With RPBE, we obtain for V_O near the Al2O3/Al0.25Ga0.75N(0001) interface (1.1 Å into the amorphous Al2O3 from interface 1, the Ga face, (0001), of Al0.25Ga0.75N against Al2O3, total charge 0, reaction: the O vacancy + H2 → 2 H on its cations) (remark: one path at one site in one model; a doubtful saddle; no saddle lies above both ends; not checked against measurements) a transition-state energy relative to the isolated neutral site and gas-phase H2 of 1.53 eV. Calculations on O-vacancy defect near the interface of an amorphous Y2O3 film on amorphous SiO2 (0.7 Å into the amorphous Y2O3 from interface 1, total charge 0, reaction: the O vacancy + H2 → 2 H on its cations) with RPBE (remark: one path at one site in one model; the H2 is bound to the site; not checked against measurements) yield a transition-state energy relative to the isolated neutral site and gas-phase H2 of 1.18 eV and a ΔEFS vs. neutral site + H2(g) of -0.04 eV. Calculations on a regular arsenic-arsenic bond near the interface of Al2O3 with the arsenic-terminated (001) face of GaAs (1.5 Å into the GaAs from interface 2, the lower As-terminated (001) face of GaAs against Al2O3, total charge 0, reaction: among the atoms of As-As + H2, a step that breaks As-As, As-H, As-H, O-Al and Al-H and forms As-H, As-H and As-H) with RPBE (remark: one path at one site in one model; a more direct path may be much lower; more than one step, with one saddle converged; r2SCAN's zero-point terms may not suit the hybrids; not checked against measurements) yield a transition-state energy relative to the isolated neutral site and gas-phase H2 of 1.41 eV.